Crystal & Symmetry & Case & Theory & Remark & Result & lab value \\
\hline
defect chalcopyrite HgGa$_2$S$_4$ & No. 82 & - & PBEsol & - & density ρ 5.005 g/cm^3; mean nearest-neighbour distance 2.322 angstrom; lattice constant a 5.511 angstrom; lattice constant c 10.23 angstrom; mean Ga–neighbor distance (4 nearest neighbors) 2.287 angstrom & density 5 g/cm³ (defect chalcopyrite), a = 5.507, c = 10.23 Å (defect chalcopyrite, 298 K) \\
Cr1 Mn1 & No. 123 & superlattice period 3 + 3 & PBEsol & - & electronic DOS in a window of about ±0.4 eV centered on the Fermi energy 1.305 states/eV per atom; degree of spin polarisation around E$_F$ 31.11 %; largest local spin magnetic moment μ$_{spin}$ 1.679 Bohr magnetons & - \\
Fe1 Mn2 Ni1 & No. 65 & - & PBEsol+DMFT & - & highest long-lived on-site d-electron moment in the paramagnetic (PM) phase 1.204 Bohr magnetons; max. instantaneous d moment 2.351 Bohr magnetons; quasiparticle mass enhancement 2.329 & - \\
Al2 Mg1 S2 Se2 & No. 5 & superlattice period 1 + 1 & PET-OMAD-S (machine-learned potential) & - & cell volume per atom 23.2 Å3/atom & - \\
Mg3Cd3Se2Te4 & Cm & - & r²SCAN & - & cell volume per atom 31.9 Å3/atom & - \\
SiGeO4 & P2221 & 4 + 4 superlattice & LAK & - & electron effective mass m* 0.68 m0 & - \\
Ag8InSbBi2 & P-4m2 & 2 + 2 superlattice & r²SCAN & - & electronic DOS in a window of about ±0.4 eV centered on the Fermi energy 0.307 states/eV per atom & - \\
Pd6AlIn & Fm-3m & 1 + 1 superlattice & LDA & - & electronic DOS in a window of about ±0.4 eV centered on the Fermi energy 0.772 states/eV per atom & - \\
Al1 Si1 Ta1 & No. 11 & superlattice period 4 + 4 & PBEsol & - & ΔE$_f$ -0.30 eV/atom & - \\
Ca1 Hf1 Sb2 & No. 166 & - & HSE06 & doubtful: it includes the strain energy of another functional's geometry & ΔE$_f$ -0.86 eV/atom & - \\
Ti4Zn2ON & Amm2 & 1 + 1 superlattice & SevenNet-0 (machine-learned potential) & - & Debye temperature Θ$_D$ from the average sound velocity 462.9 K & - \\
Co4 Cu1 Nb1 & No. 216 & - & MACE-MPA-0 (machine-learned potential) & - & ΔE$_f$ -0.04 eV/atom & - \\
Ag2 Cu1 Ni1 & No. 35 & superlattice period 2 + 2 & PET-OMat-S (machine-learned potential) & - & Hill shear modulus 36.12 GPa; VRH-averaged elastic modulus E 98.34 GPa; isotropic Poisson ratio (VRH) 0.361; longitudinal wave speed c$_L$ in a polycrystal 4.139 km/s; speed of sound (shear waves, polycrystal) 1.930 km/s; Debye temperature Θ$_D$ from the average sound velocity 265.5 K & - \\
Hf1 Si4 Ti1 Zr2 & No. 4 & superlattice period 2 + 2 & PET-MAD-S 1.6 (machine-learned potential) & - & Hill shear modulus 90.73 GPa; VRH-averaged elastic modulus E 222.2 GPa; isotropic Poisson ratio (VRH) 0.224; longitudinal wave speed c$_L$ in a polycrystal 6.301 km/s; speed of sound (shear waves, polycrystal) 3.756 km/s; Debye temperature Θ$_D$ from the average sound velocity 483.1 K & - \\
Ca1 Ir2 O6 Sr1 & No. 12 & superlattice period 2 + 2 & HSEsol & - & electronic DOS in a window of about ±0.4 eV centered on the Fermi energy 0.110 states/eV per atom; degree of spin polarisation around E$_F$ -92.95 %; largest local spin magnetic moment μ$_{spin}$ 0.555 Bohr magnetons & - \\
HfPdNiZn & F-43m & - & MS2 & - & electronic DOS in a window of about ±0.4 eV centered on the Fermi energy 0.623 states/eV per atom & - \\